amorphous Si3N4 with 4.3 NH2 and 4.3 NH per nm², bis(ethylcyclopentadienyl)ruthenium adsorbed on a full inhibitor layer of (3-aminopropyl)triethoxysilane (bound by APTES → SiC9H22NO3* + H*; 1.7 per nm²), less one molecule per cell,, 1.16 nm² cell by r2SCAN+rVV10 (remark: one patch of a glass that a learned potential made; the slab has a lower form) -> shortest distance from the molecule's C to the surface's H 2.38 Å, height of the precursor's Ru relative to the undisturbed layer's topmost non-H atom -3.5 Å, adsorbate net charge from Bader analysis 0.01 e
bare (0001) face of ruthenium, reaction Hf(NMe2)4 → Hf(NMe2)3* + NMe2* (Hf(NMe2)4 = tetrakis(dimethylamido)hafnium) at a full inhibitor layer of benzenethiol (bound by PhSH → C6H5S* + ½ H2; 1.9 per nm²), 1.57 nm² cell, gas at 10 Pa by transition-state theory on optB88-vdW//r2SCAN+rVV10 (remark: not checked against measurements; an unconfirmed saddle; the inhibitors move aside, over an unknown barrier; with estimated vibrations) -> decadic logarithm of the rate coefficient in s⁻¹ for reaction out of the adsorbed state at 250 °C -8.8
pristine (100) surface of TiC, reaction Mo(CO)6 → Mo(CO)5* + CO*, 1.21 nm² cell by RPBE//r2SCAN+rVV10 (remark: not checked against measurements) -> reaction energy to the adsorbed products relative to the separated reactants (annealed surface) 0.90 eV
W(110)-(2×1)-O (0.5 ML, threefold hollow sites), HfCl4 adsorbed on a full inhibitor layer of (dimethylamino)trimethylsilane (bound by SiMe3(NMe2) → SiC3H9* + C2H6N*; 1.2 per nm²), 1.70 nm² cell by transition-state theory on r2SCAN+rVV10 (remark: not checked against measurements; with estimated vibrations) -> Arrhenius desorption activation energy of the intact molecule at 250 °C 1.66 eV, base-10 logarithm of the Arrhenius A factor for non-dissociative desorption in s⁻¹ at 250 °C 17.2, base-10 logarithm of the rate constant for desorption of the intact molecule in s⁻¹ at 150 °C -2.5, base-10 logarithm of the rate constant for desorption of the intact molecule in s⁻¹ at 250 °C 1.3, base-10 logarithm of the rate constant for desorption of the intact molecule in s⁻¹ at 350 °C 3.8
Mo(110)-(2×1)-O (0.5 ML, threefold hollow sites), tetrakis(ethylmethylamido)hafnium adsorbed, 1.12 nm² cell, gas at 10 Pa by transition-state theory on rev-vdW-DF2//r2SCAN+rVV10 (remark: not checked against measurements; crowded by its periodic images) -> log10 θ<sub>mol</sub>,eq (fractional, non-reactive) at 250 °C 0.0
OH-terminated amorphous HfO<sub>2</sub> (6.7 OH nm⁻²), reaction O-H* + HfCl4 → O-HfCl3* + HCl at a full inhibitor layer of imidazole (bound by imidazole + OH* → C3H3N2* + H2O; 3.3 per nm²), 1.19 nm² cell by rev-vdW-DF2//r2SCAN+rVV10 (remark: not checked against measurements; one patch of a glass that a learned potential made) -> adsorbed-product state energy with respect to the isolated reactants -0.88 eV
pristine (100) surface of TiN, bis(ethylcyclopentadienyl)ruthenium adsorbed on a full inhibitor layer of butanoic acid (bound by nPrCOOH → C4H7O2* + ½ H2; 5.6 per nm²), 1.78 nm² cell by rev-vdW-DF2//r2SCAN+rVV10 (remark: not checked against measurements) -> adsorption energy of the intact molecule, negative when bound -0.52 eV
bare NiAl(110), reaction MoOCl4 → MoOCl3* + Cl*, 0.92 nm² cell, gas at 10 Pa by transition-state theory on optB88-vdW//r2SCAN+rVV10 (remark: r2SCAN+rVV10 missed its lab check on sticking probabilities; the product can fall back, so it assumes a further step that takes 1 s) -> lg(r<sub>net</sub> / s⁻¹) per site, competing pathways excluded, T = 150 °C 1.7, lg(r<sub>net</sub> / s⁻¹) per site, competing pathways excluded, T = 250 °C 1.4, lg(r<sub>net</sub> / s⁻¹) per site, competing pathways excluded, T = 350 °C 1.1, lg(r<sub>net</sub> / s⁻¹) per site, competing pathways excluded, T = 450 °C 0.9
bare W-terminated (0001) WC, reaction MoO2Cl2 → MoOCl* + O* + Cl* (in which further bonds part too), 0.88 nm² cell, gas at 10 Pa by transition-state theory on optB88-vdW//r2SCAN+rVV10 (remark: r2SCAN+rVV10 missed its lab check on sticking probabilities; a bond of the adsorbed molecule is much longer than in the gas; a lower path may exist; a lower, reacted state exists; a structure isn't fully relaxed; other bonds change too; with estimated vibrations) -> lg(r<sub>net</sub> / s⁻¹) per site, competing pathways excluded, T = 150 °C 0.1, lg(r<sub>net</sub> / s⁻¹) per site, competing pathways excluded, T = 250 °C 2.5, lg(r<sub>net</sub> / s⁻¹) per site, competing pathways excluded, T = 350 °C 3.8, lg(r<sub>net</sub> / s⁻¹) per site, competing pathways excluded, T = 450 °C 4.1
amorphous SiO2 with 4.1 OH per nm², reaction C4H7O2* + H2O → nPrCOOH + OH* at a full inhibitor layer of butanoic acid (bound by nPrCOOH + OH* → C4H7O2* + H2O; 3.4 per nm²), 1.45 nm² cell by ωB97M-V//r2SCAN+rVV10 (remark: r2SCAN+rVV10 missed its lab check on layers' densities and losses; one patch of a glass that a learned potential made; the slab has a lower form) -> adsorbed-product state energy with respect to the isolated reactants -0.73 eV, ΔE<sub>rxn</sub> (separated reactants → separated products) 0.47 eV, reaction energy from the separated reactants to the separated products, with the surface annealed 0.25 eV, desorption energy of the gaseous by-product 1.19 eV
bare (111) face of copper, reaction [C4H9S]* + Co(CO)3(NO) → [C4H9S]Co(CO)2(NO)* + CO at a full inhibitor layer of butanethiol (bound by BuSH → C4H9S* + ½ H2; 6.1 per nm²), 1.48 nm² cell, gas at 10 Pa by transition-state theory on rev-vdW-DF2//r2SCAN+rVV10 (remark: not checked against measurements; from a constrained structure, not a true saddle; the final products' energy is unknown; with estimated vibrations) -> lg(r<sub>net</sub> / s⁻¹) per site, competing pathways excluded, T = 150 °C -42.9, lg(r<sub>net</sub> / s⁻¹) per site, competing pathways excluded, T = 250 °C -34.7, lg(r<sub>net</sub> / s⁻¹) per site, competing pathways excluded, T = 350 °C -29.2
bare (0001) face of cobalt, H2O adsorbed on a full inhibitor layer of acetylacetone (enol) (bound by Hacac → C5H7O2* + ½ H2; 2.7 per nm²), 1.47 nm² cell by transition-state theory on r2SCAN+rVV10 (remark: this method missed its lab check on layers' densities and losses) -> Arrhenius desorption activation energy of the intact molecule at 250 °C 0.29 eV, base-10 logarithm of the Arrhenius A factor for non-dissociative desorption in s⁻¹ at 250 °C 14.3, base-10 logarithm of the rate constant for desorption of the intact molecule in s⁻¹ at 150 °C 10.9, base-10 logarithm of the rate constant for desorption of the intact molecule in s⁻¹ at 250 °C 11.6, base-10 logarithm of the rate constant for desorption of the intact molecule in s⁻¹ at 350 °C 12.0, base-10 logarithm of the rate constant for desorption of the intact molecule in s⁻¹ at 450 °C 12.3
wurtzite ZnO(0001) surface hydroxylated with 5.6 OH/nm² at bridging sites, reaction O-H* + MoF6 → O-MoF5* + HF (with that O pulled off the surface in the product's settled form), 1.08 nm² cell, gas at 10 Pa by transition-state theory on r2SCAN+rVV10 (remark: not checked against measurements; the polar slab has an unscreened field) -> Arrhenius desorption energy E<sub>des</sub> of the gaseous product, T = 250 °C 0.55 eV, log10 of the frequency factor for desorption of the gaseous product in s⁻¹ at 250 °C 15.3, 250 °C desorption rate constant of the gaseous product, as log10(k/s⁻¹) 10.0
OH-terminated amorphous Al<sub>2</sub>O<sub>3</sub> (7.2 OH nm⁻²), reaction [C7H5O2]* + MoCl5 → Cl* + [C7H5O2]MoCl4* at a full inhibitor layer of benzoic acid (bound by PhCOOH + OH* → C7H5O2* + H2O; 4.5 per nm²), less one molecule per cell,, 1.11 nm² cell, gas at 10 Pa by transition-state theory on optB88-vdW//r2SCAN+rVV10 (remark: not checked against measurements; from a constrained structure, not a true saddle; one patch of a glass that a learned potential made; the slab has a lower form; with estimated vibrations) -> decadic logarithm of the rate coefficient in s⁻¹ for reaction out of the adsorbed state at 400 °C -3.7
AlN(0001), with NH2 on three in four of the top Al atoms and NH3 on the rest, carrying the product of Mo(cht)(CO)3 → Mo(cht)(CO)2* + CO, reaction Mo(cht)(CO)2* + H2 → Mo(cht)(CO)2(H2) (which leaves the surface), 1.00 nm² cell, gas at 10 Pa by transition-state theory on rev-vdW-DF2//r2SCAN+rVV10 (remark: not checked against measurements; a higher saddle may lie on the way; an unconfirmed saddle; the polar slab has an unscreened field) -> lg(r<sub>net</sub> / s⁻¹) per site, competing pathways excluded, T = 150 °C -3.3, lg(r<sub>net</sub> / s⁻¹) per site, competing pathways excluded, T = 250 °C -1.9, lg(r<sub>net</sub> / s⁻¹) per site, competing pathways excluded, T = 350 °C -0.9, lg(r<sub>net</sub> / s⁻¹) per site, competing pathways excluded, T = 450 °C -0.2
OH-terminated wz-CoO(0001), 5.7 bridge-bonded OH per nm², a model for cobalt's native oxide, reaction O-H* + SiMe2(NMe2)2 → O-SiMe2(NMe2)* + HNMe2 (SiMe2(NMe2)2 = bis(dimethylamino)dimethylsilane), 1.40 nm² cell, gas at 10 Pa by transition-state theory on r2SCAN+rVV10 (remark: this method missed its lab check on sticking probabilities; a lower path may exist; includes a rearrangement of the surface; with estimated vibrations) -> lg(r<sub>net</sub> / s⁻¹) per site, competing pathways excluded, T = 150 °C -4.3, lg(r<sub>net</sub> / s⁻¹) per site, competing pathways excluded, T = 250 °C -4.1, lg(r<sub>net</sub> / s⁻¹) per site, competing pathways excluded, T = 350 °C -3.9, lg(r<sub>net</sub> / s⁻¹) per site, competing pathways excluded, T = 450 °C -3.7
amorphous TiO<sub>2</sub> (4.1 OH per nm²) that has undergone O-H* + MoOCl<sub>4</sub> → O-MoOCl<sub>3</sub>* + HCl, H2 adsorbed, 1.46 nm² cell by transition-state theory on r2SCAN+rVV10 (remark: not checked against measurements; one patch of a glass that a learned potential made) -> base-10 logarithm of the Arrhenius A factor for non-dissociative desorption in s⁻¹ at 250 °C 12.5, base-10 logarithm of the rate constant for desorption of the intact molecule in s⁻¹ at 150 °C 12.7, base-10 logarithm of the rate constant for desorption of the intact molecule in s⁻¹ at 250 °C 12.7, base-10 logarithm of the rate constant for desorption of the intact molecule in s⁻¹ at 350 °C 12.6, base-10 logarithm of the rate constant for desorption of the intact molecule in s⁻¹ at 450 °C 12.6
bare TiSi<sub>2</sub> (C54) (001), H2O adsorbed on a full inhibitor layer of 3-hexyne (bound by hexyne → C6H9* + H*; 2.6 per nm²), 1.57 nm² cell by r2SCAN+rVV10 (remark: the slab has a lower form) -> shift in the slab cell's dipole moment caused by adsorption (positive end towards vacuum counted as positive) 0.10 e Å, work function change upon adsorption -0.12 eV, zero-point vibrational energy correction to E<sub>ads</sub> 0.09 eV, entropy change on adsorption (harmonic approximation, 250 °C, 1 bar) -139 J/(mol K)